{"formula": "ZnNb2", "sg": "I4/mmm, no. 139", "xc": "r2SCAN meta-GGA", "magnetic moment [μB per atom]": 0.0}
{"formula": "K7As3", "sg": "R-3m", "xc": "HSE06 hybrid DFT", "magnetic moment [μB per atom]": 0.0}
{"formula": "InSe (indium monoselenide)", "sg": "P21/c, no. 14", "xc": "vdW-DF3-opt2", "magnetic moment [μB per atom]": 0.0}
{"formula": "CsSnBr3", "sg": "Pna21", "xc": "r²SCAN+rVV10", "magnetic moment [μB per atom]": 0.0}
{"formula": "VZnP2O7", "sg": "P21/c, no. 14", "xc": "r²SCAN+U", "magnetic moment [μB per atom]": 0.0}
{"formula": "Pb13Tl2Pd2", "sg": "I4/m, no. 87", "xc": "r2SCAN meta-GGA", "magnetic moment [μB per atom]": 0.0}
{"formula": "CuGaSe2", "sg": "Pna21", "xc": "r2SCAN meta-GGA", "magnetic moment [μB per atom]": 0.0}
{"formula": "LaAu3O3", "sg": "R-3c", "xc": "r2SCAN meta-GGA", "magnetic moment [μB per atom]": 0.0}
{"formula": "Sc5Sb3", "sg": "P63/mcm, no. 193", "xc": "DFT (PBEsol)", "remark": "the magnetic order is undecided", "magnetic moment [μB per atom]": 0.0}
{"formula": "NaZnSb", "sg": "P63/mmc", "xc": "r²SCAN+rVV10", "magnetic moment [μB per atom]": 0.0}
{"formula": "In7HgCaSr", "sg": "P4mm, no. 99", "xc": "r2SCAN meta-GGA", "magnetic moment [μB per atom]": 0.0}
{"formula": "HoBi", "sg": "Fm-3m", "xc": "DFT (PBE)", "remark": "4f moments left out", "magnetic moment [μB per atom]": 0.0}
{"formula": "FeCoCsO4", "sg": "I-4, no. 82", "xc": "r2SCAN meta-GGA", "magnetic moment [μB per atom]": 0.0}
{"formula": "Al2PtO4H", "sg": "R-3m, no. 166", "xc": "DFT (PBE)", "magnetic moment [μB per atom]": 0.0}
{"formula": "CsScO2", "sg": "Cmce", "xc": "DFT (PBE)", "magnetic moment [μB per atom]": 0.0}
{"formula": "K2VO8P2", "sg": "P4bm, no. 100", "xc": "r2SCAN meta-GGA", "remark": "the magnetic order is undecided", "magnetic moment [μB per atom]": 0.0}